At the r2SCAN molecular dynamics level, the recoil ejection of O from the surface of initially bare Al(100), then modified (added O: 3.1 per nm²) (kick along the outward normal to the O atom, which has 3 O-Al bonds to the surface and is outermost, 1.27 nm² cell at 0 K, one trajectory after a recoil of 10.07 eV) shows a force pulling the O back (at 57.08 fs) of 0.58 eV/Å, a force pulling the O back (at 71.85 fs) of 0.41 eV/Å and a force pulling the O back (at 88.15 fs) of 0.22 eV/Å.
At the r2SCAN molecular dynamics level, the recoil ejection of O from the surface of chlorinated monoclinic HfO2(-111), with 2.3 terminal Cl and 6.9 bridging Cl per nm² (kick along the outward normal to the O atom, which has 4 O-Hf bonds to the surface and lies 3.14 Å below the highest atom, 1.31 nm² cell at 0 K, one trajectory after a recoil of 13.65 eV) shows a force pulling the O back (at 96.44 fs) of 0.08 eV/Å.
At the r2SCAN molecular dynamics level, the recoil ejection of O from the surface of bare anatase TiO2(001) (kick along the outward normal to the O atom, which has 2 O-Ti bonds to the surface and lies 0.01 Å below the highest atom, 1.28 nm² cell at 0 K, one trajectory after a recoil of 10.17 eV) shows a force pulling the O back (at 4.93 fs) of 3.38 eV/Å, a force pulling the O back (at 10.32 fs) of 5.08 eV/Å, a force pulling the O back (at 15.59 fs) of 4.93 eV/Å, a force pulling the O back (at 23.34 fs) of 2.32 eV/Å, a force pulling the O back (at 32.7 fs) of 1.72 eV/Å and a force pulling the O back (at 43.88 fs) of 1.05 eV/Å.